Calculated properties

amorphous InGaZnO₄ with a low mass density of 5.24 g cm⁻³, Ga atom (bonded to 3 O and 1 H; to 4 O without the defect; 1.78 Å from the defect) at an O vacancy holding one H (charge +1; as H on metal; the missing O was bonded to 2 Ga and 2 Zn; nearest metals Ga at 1.8 Å, Ga at 1.9 Å, Zn at 2.6 Å, Zn at 3.3 Å and Zn at 3.6 Å); r2SCAN (remark: such values missed their lab check; a learned potential made the glass); quadrupole interaction constant C_Q of the ⁷¹Ga nucleus 28.5 MHz; quadrupolar asymmetry 0.67